Simulation summary

Sr3BiMn2Ti2O12 [Cc] was studied in DFT-r2SCAN, where its net moment equals 0.35 μB per atom.

Within DFT-r2SCAN, Ti3Se4 [P63/m] is found to have a net moment of 0.01 μB per atom.

IrTeF7 [P-1] was studied in r2SCAN+rVV10, where its net moment equals 0.00 μB per atom.

V3MnCo4 [Im-3m] was studied in r2SCAN+rVV10, where its net moment equals 1.22 μB per atom.

Hf2Mn3Al [P63/mmc] was studied in DFT-PBEsol, where its net moment equals 0.00 μB per atom.

NaCuIn2Te4 [I-4] was studied in r2SCAN+rVV10, where its net moment equals 0.00 μB per atom.

Ba2WPN5 [P21/c] was studied in DFT-r2SCAN, where its net moment equals 0.00 μB per atom.

TiGeO2 [P2/m] was studied in r2SCAN+U, where its net moment equals 0.00 μB per atom.

Ge3SiTe5 [Cm] was studied in r2SCAN+rVV10, where its net moment equals 0.00 μB per atom.

Within r2SCAN+rVV10, LaAl3O6 [C2/c] is found to have a net moment of 0.00 μB per atom.

Within DFT-r2SCAN, Ti4In3B2 [Pm] is found to have a net moment of 0.00 μB per atom.

LuMoO4 [C2/c] was studied in r2SCAN+U, where its net moment equals 0.00 μB per atom.